Calculated properties

At the rev-vdW-DF2//r²SCAN+rVV10 level, the reaction [C4H9Si]H* + Ru(EtCp)2 → [C4H9Si]Ru(EtCp)* + EtCpH (Ru(EtCp)2 = bis(ethylcyclopentadienyl)ruthenium) at a full inhibitor layer of butylsilane (bound by SiH3(nBu) → SiC4H10* + H2; 6.3 per nm²) on clean Ru(0001) (simulation cell cross-section 1.57 nm²) (remark: not checked against measurements; from a constrained structure, not a true saddle; the reference layer relaxed to a lower form) shows a transition-state energy (relative to the separated reactants) of 10.46 eV and an activation barrier (from the adsorbed state) of 11.09 eV. At the ωB97M-V//r²SCAN+rVV10 level, the reaction Ru(dmpd)* + H2 → RuH* + Hdmpd on amorphous HfO2 at an OH density of 6.7 per nm² on which Ru(dmpd)2 has reacted with a surface O-H* to give O-Ru(dmpd)* and Hdmpd (simulation cell cross-section 1.19 nm²) (remark: not checked against measurements; one patch of a glass that a learned potential made; the precursor's own reaction is doubtful; the reference surface relaxed to a lower form) shows a transition-state energy (relative to the separated reactants) of 0.01 eV and a reaction energy (from the separated reactants to the adsorbed products) of -0.17 eV. According to rev-vdW-DF2//r²SCAN+rVV10, the reaction MoCl5 → MoCl4* + Cl* at a full inhibitor layer of aniline (bound by aniline + OH* → C6H6N* + H2O; 3.8 per nm²) on disordered RuO2 layer on Ru(0001), with 3.8 OH per nm² (a model of ruthenium's native oxide) (1.57 nm² cell) (remark: not checked against measurements; from a constrained structure, not a true saddle; its electronic state is in doubt; one patch of a glass that a learned potential made; the top may be a constrained point on the way into the layer) has a transition-state energy (relative to the separated reactants) of 0.20 eV and a shift of the transition-state energy by the inhibitor (inhibited less uninhibited surface, each at its best site) of 1.95 eV. At the r²SCAN+rVV10 level, the reaction InCp → In* + C5H5* (InCp = (cyclopentadienyl)indium) at a full inhibitor layer of (dimethylamino)trimethylsilane (bound by SiMe3(NMe2) → SiC5H14N* + ½ H2; 2.0 per nm²) on clean Mo(110) (simulation cell cross-section 1.54 nm²) (remark: not checked against measurements; a higher saddle may lie on the way; from a constrained structure, not a true saddle; the inhibitors move aside, over an unknown barrier; the top may be a constrained point on the way into the layer) shows a transition-state energy (relative to the separated reactants) of 0.06 eV and a shift of the transition-state energy by the inhibitor (inhibited less uninhibited surface, each at its best site) of 2.65 eV. According to ωB97M-V//r²SCAN+rVV10, the reaction Ru(tmm)(CO)3 → Ru(tmm)(CO)2* + CO (Ru(tmm)(CO)3 = tricarbonyl(trimethylenemethane)ruthenium) at a full inhibitor layer of aniline (bound by aniline + OH* → C6H6N* + H2O; 3.3 per nm²), less one molecule per cell, on hydroxylated hexagonal La2O3(0001) (10.0 OH/nm²) (simulation cell cross-section 1.20 nm²) (remark: not checked against measurements; the slab has a lower form; the surface has many forms, and lower ones may exist) has a transition-state energy (relative to the separated reactants) of 0.81 eV, an activation barrier (from the adsorbed state) of 1.73 eV, a shift of the transition-state energy by the inhibitor (inhibited less uninhibited surface, each at its best site) of 0.02 eV, a reaction energy (from the separated reactants to the adsorbed products) of 0.70 eV and a reaction energy (from the separated reactants to the separated products) of 0.74 eV. At the rev-vdW-DF2//r²SCAN+rVV10 level, the reaction Ru(EtCp)2 → C14H17Ru* + H* (by C-H scission; Ru(EtCp)2 = bis(ethylcyclopentadienyl)ruthenium) on clean Cu(100) (simulation cell cross-section 1.01 nm²) (remark: r2SCAN+rVV10 missed its lab check on barriers) shows a transition-state energy (relative to the separated reactants) of 0.29 eV. At the rev-vdW-DF2//r²SCAN+rVV10 level, the reaction Mo(CO)6 → Mo(CO)5* + CO* at a full inhibitor layer of 1-octanethiol (bound by OctSH → C8H17S* + ½ H2; 5.6 per nm²) on pristine TiN(100) (simulation cell cross-section 1.78 nm²) (remark: not checked against measurements; from a constrained structure, not a true saddle; other bonds change too) shows a transition-state energy (relative to the separated reactants) of 8.73 eV, an activation barrier (from the adsorbed state) of 8.99 eV and a shift of the transition-state energy by the inhibitor (inhibited less uninhibited surface, each at its best site) of 9.30 eV. According to r²SCAN+rVV10, the reaction SiH2(NEt2)2 → SiH2(NEt2)* + NEt2* (SiH2(NEt2)2 = bis(diethylamino)silane) at a full inhibitor layer of aniline (bound by aniline → C6H6N* + ½ H2; 2.7 per nm²) on clean W(110) (simulation cell cross-section 1.48 nm²) (remark: not checked against measurements; the inhibitors move aside, over an unknown barrier) has a transition-state energy (relative to the separated reactants) of 1.34 eV, an activation barrier (from the adsorbed state) of 2.22 eV, a shift of the transition-state energy by the inhibitor (inhibited less uninhibited surface, each at its best site) of 5.00 eV and a reaction energy (from the separated reactants to the adsorbed products) of 0.86 eV. According to HSE06-D3(BJ)//r²SCAN+rVV10, the reaction [C6H5O3P]H* + HfCl4 → [C6H5O3P]HfCl3* + HCl at a full inhibitor layer of phenylphosphonic acid (bound by PhPO3H2 + OH* → PC6H6O3* + H2O; 3.4 per nm²), less one molecule per cell, on amorphous SiO2 with 4.1 OH per nm² (1.45 nm² cell) (remark: not checked against measurements; from a constrained structure, not a true saddle; one patch of a glass that a learned potential made; the constraint may raise the top; the products lie above the transition state; the slab has a lower form) has a transition-state energy (relative to the separated reactants) of -1.60 eV. At the r²SCAN+rVV10 level, the reaction N-H* + Hf(NMe2)4 → N-Hf(NMe2)3* + HNMe2 (Hf(NMe2)4 = tetrakis(dimethylamido)hafnium) at a full inhibitor layer of 1,2-ethanedithiol (bound by ethanedithiol + NH2* → C2H5S2* + NH3; 3.4 per nm²), less one molecule per cell, on amorphous Si3N4 with 4.3 NH2 and 4.3 NH per nm² (1.16 nm² cell) (remark: not checked against measurements; its edge-sharing tetrahedra may be unusually reactive; one patch of a glass that a learned potential made; the reference layer relaxed to a lower form; the slab has a lower form) shows a transition-state energy (relative to the separated reactants) of 1.07 eV, an activation barrier (from the adsorbed state) of 2.04 eV, a shift of the transition-state energy by the inhibitor (inhibited less uninhibited surface, each at its best site) of 1.98 eV, a reaction energy (from the separated reactants to the adsorbed products) of -0.25 eV and a reaction energy (from the separated reactants to the separated products) of 0.14 eV. According to ωB97M-V//r²SCAN+rVV10, the reaction O-H* + MoO2(acac)2 → O-MoO2(acac)* + Hacac (MoO2(acac)2 = bis(acetylacetonato)dioxomolybdenum) at a full inhibitor layer of acetylacetone (enol) (bound by Hacac + OH* → C5H7O2* + H2O; 3.6 per nm²), less one molecule per cell, on amorphous Al2O3 with 7.2 OH per nm² (1.11 nm² cell) (remark: not checked against measurements; one patch of a glass that a learned potential made; the inhibitors move aside, over an unknown barrier; the slab has a lower form; the top may be a constrained point on the way into the layer) has a transition-state energy (relative to the separated reactants) of -0.09 eV. At the rev-vdW-DF2//r²SCAN+rVV10 level, the reaction HfCp(NMe2)3 → C11H22HfN3* + H* (by C-H scission; HfCp(NMe2)3 = (cyclopentadienyl)tris(dimethylamido)hafnium) on pristine NiAl(110) (simulation cell cross-section 0.92 nm²) (remark: r2SCAN+rVV10 missed its lab check on barriers) shows a transition-state energy (relative to the separated reactants) of 0.01 eV. At the rev-vdW-DF2//r²SCAN+rVV10 level, the reaction N-H* + MoO2Cl2 → N-MoO2Cl* + HCl at a full inhibitor layer of butanethiol (bound by BuSH + NH2* → C4H9S* + NH3; 3.4 per nm²), less one molecule per cell, on Si(100)-(2×1), with one NH2 and one H on each dimer, and every NH2 on the same side of the row (1.18 nm² cell) (remark: not checked against measurements; an unconfirmed saddle) shows a transition-state energy (relative to the separated reactants) of 0.19 eV, an activation barrier (from the adsorbed state) of 1.25 eV and a shift of the transition-state energy by the inhibitor (inhibited less uninhibited surface, each at its best site) of 0.79 eV. At the rev-vdW-DF2//r²SCAN+rVV10 level, the reaction Hf(NMe2)4 → Hf(NMe2)3* + NMe2* (Hf(NMe2)4 = tetrakis(dimethylamido)hafnium) at a full inhibitor layer of butylphosphonic acid (bound by BuPO3H2 → PC4H10O3* + H*; 3.8 per nm²) on pristine C54-TiSi2(001) (simulation cell cross-section 1.57 nm²) (remark: not checked against measurements; from a constrained structure, not a true saddle; the slab has a lower form; the top may be a constrained point on the way into the layer) shows a transition-state energy (relative to the separated reactants) of 1.53 eV, an activation barrier (from the adsorbed state) of 2.26 eV and a shift of the transition-state energy by the inhibitor (inhibited less uninhibited surface, each at its best site) of 4.14 eV. At the rev-vdW-DF2//r²SCAN+rVV10 level, the reaction Ru(EtCp)2 → Ru(EtCp)* + EtCp* (Ru(EtCp)2 = bis(ethylcyclopentadienyl)ruthenium) on bare Pnma-NiSi(010) (b < a, c) (simulation cell cross-section 1.13 nm²) (remark: r2SCAN+rVV10 missed its lab check on barriers; a higher saddle may lie on the way; crowded by its periodic images; the slab has a lower form) shows a transition-state energy (relative to the separated reactants) of -1.51 eV. At the rev-vdW-DF2//r²SCAN+rVV10 level, the reaction Hf(NMe2)4 → Hf(NMe2)3* + NMe2* (Hf(NMe2)4 = tetrakis(dimethylamido)hafnium) at a full inhibitor layer of butanethiol (bound by BuSH → C4H9S* + ½ H2; 7.0 per nm²) on clean Rh(111) (simulation cell cross-section 0.99 nm²) (remark: not checked against measurements; a structure isn't fully relaxed; a surface atom is drawn up, over an unknown barrier; its electronic state is in doubt; r2SCAN+rVV10's magnetism here may be an artefact; the top may be a constrained point on the way into the layer) shows a transition-state energy (relative to the separated reactants) of 4.89 eV and a shift of the transition-state energy by the inhibitor (inhibited less uninhibited surface, each at its best site) of 7.39 eV. At the HSE06-D3(BJ)//r²SCAN+rVV10 level, the reaction Ru(EtCp)* + H2 → RuH(EtCp)* + H* (with that H on an atom that held the fragment) on hydroxylated monoclinic ZrO2(-111), with 4.5 bridging OH per nm², carrying the product of O-H* + Ru(EtCp)(dmpd) → O-Ru(EtCp)* + Hdmpd (simulation cell cross-section 1.33 nm²) (remark: not checked against measurements; a barrierless path may exist; the reference surface relaxed to a lower form; the surface rearranged as it relaxed) shows a transition-state energy (relative to the separated reactants) of 0.28 eV and a largest barrier from a minimum on the path itself of 0.55 eV. According to rev-vdW-DF2//r²SCAN+rVV10, the reaction O-H* + MoCl5 → O-MoCl4* + HCl at a full inhibitor layer of trimethoxy(propyl)silane (bound by Si(nPr)(OMe)3 + H* → SiC5H13O2* + CH4O; 1.6 per nm²) on non-crystalline Ta2O5 with 4.7 surface OH groups per square nanometer (simulation cell cross-section 1.27 nm²) (remark: not checked against measurements; one patch of a glass that a learned potential made; the slab has a lower form) has a transition-state energy (relative to the separated reactants) of 0.22 eV, an activation barrier (from the adsorbed state) of 1.23 eV, a shift of the transition-state energy by the inhibitor (inhibited less uninhibited surface, each at its best site) of 2.16 eV and a reaction energy (from the separated reactants to the separated products) of -0.17 eV. According to r²SCAN+rVV10, the reaction HfCl4 → HfCl3* + Cl* at a full inhibitor layer of (dimethylamino)trimethylsilane (bound by SiMe3(NMe2) → SiC5H14N* + H*; 2.7 per nm²), less one molecule per cell, on bare CoSi2(111), ending in a Si-Co-Si trilayer (1.10 nm² cell) (remark: not checked against measurements; the top may be a constrained point on the way into the layer) has a transition-state energy (relative to the separated reactants) of -0.47 eV and a shift of the transition-state energy by the inhibitor (inhibited less uninhibited surface, each at its best site) of 0.62 eV. At the r²SCAN+rVV10 level, the reaction Hf(NMe2)4 → C8H23HfN4* + H* (by C-H scission, on the surface's metal atoms; Hf(NMe2)4 = tetrakis(dimethylamido)hafnium) on bare c-TaN(100) (distorted) (simulation cell cross-section 1.54 nm²) (remark: this method missed its lab check on barriers; a structure isn't fully relaxed; the ideal slab's distortion is peculiar to this cell) shows a transition-state energy (relative to the separated reactants) of -3.43 eV. According to HSE06-D3(BJ)//r²SCAN+rVV10, the reaction Co(C5H5)* + H2 → CoH* + CpH on Cu2O(100) with 5.6 bridging OH per nm² (a model of copper's native oxide), carrying the product of O-H* + CoCp2 → O-Co(C5H5)* + CpH (simulation cell cross-section 1.43 nm²) (remark: not checked against measurements; a spin crossing wasn't calculated; the precursor's own reaction is doubtful) has a transition-state energy (relative to the separated reactants) of 1.22 eV. At the r²SCAN+rVV10 level, the reaction CoCp(CO)2 → Co(CO)2* + C5H5* (CoCp(CO)2 = dicarbonyl(cyclopentadienyl)cobalt) at a full inhibitor layer of acetylacetone (enol) (bound by Hacac → C5H7O2* + ½ H2; 2.7 per nm²), less one molecule per cell, on clean Co(0001) (simulation cell cross-section 1.47 nm²) (remark: not checked against measurements; from a constrained structure, not a true saddle; other bonds change too) shows a transition-state energy (relative to the separated reactants) of -1.45 eV, an activation barrier (from the adsorbed state) of 0.83 eV and a shift of the transition-state energy by the inhibitor (inhibited less uninhibited surface, each at its best site) of 1.24 eV. According to rev-vdW-DF2//r²SCAN+rVV10, the reaction Ru(tmm)(CO)3 → C7H5O3Ru* + H* (by C-H scission; Ru(tmm)(CO)3 = tricarbonyl(trimethylenemethane)ruthenium) at a full inhibitor layer of butylphosphonic acid (bound by BuPO3H2 → PC4H10O3* + ½ H2; 4.8 per nm²) on clean Pt(111) (simulation cell cross-section 1.67 nm²) (remark: not checked against measurements; from a constrained structure, not a true saddle) has a transition-state energy (relative to the separated reactants) of 5.59 eV, an activation barrier (from the adsorbed state) of 5.90 eV and a shift of the transition-state energy by the inhibitor (inhibited less uninhibited surface, each at its best site) of 7.92 eV.